Simulation summary

Compound & Space group & Case & Theory & Remark & Specific surface energy [J m-2] & measured \\
\hline
NiCuBi$_2$ & P$\bar{3}$m1 & (11$\bar{2}$0)-oriented surface, ISPIN = 1 & r2SCAN & - & 0.76 & - \\
WNiB & C2/m & (111)-oriented surface, ISPIN = 1 & r2SCAN & - & 3.09 & - \\
La3Cu3Sn2Se2 & I213 & (211) surface & r2SCAN & - & 0.83 & - \\
Co$_3$Ir & P6$_3$/mmc & (0001)-oriented surface & r2SCAN & - & 2.17 & - \\
beryllium sulfide & Cc & (010)-oriented surface & r2SCAN & - & 0.50 & - \\
YHf$_2$ & P6/mmm & (10$\bar{1}$1)-oriented surface & r2SCAN & - & 1.57 & - \\
PtCr$_2$O$_6$ & P4$_2$/mnm & (110)-oriented surface & r2SCAN & - & 1.26 & - \\
CuAl$_3$ & P4/mmm & (103)-oriented surface & r2SCAN & - & 1.08 & - \\
alpha-titanium & P6$_3$/mmc & (11$\bar{2}$2)-oriented surface & r2SCAN & - & 2.27 & Ti (P63/mmc): mean surface energy = 1.7 J/m² \\
Zr$_8$C$_5$O$_4$ & P2$_1$/m & (001)-oriented surface & r2SCAN & - & 0.31 & - \\
HfTi$_2$Sn$_3$B$_2$O$_9$N$_2$ & P312 & (2$\bar{1}$$\bar{1}$3)-oriented surface & r2SCAN & - & 0.93 & - \\
Be2NiMnAl2O8 & P21/m & (010) surface & r2SCAN+U & may be polar & 2.17 & - \\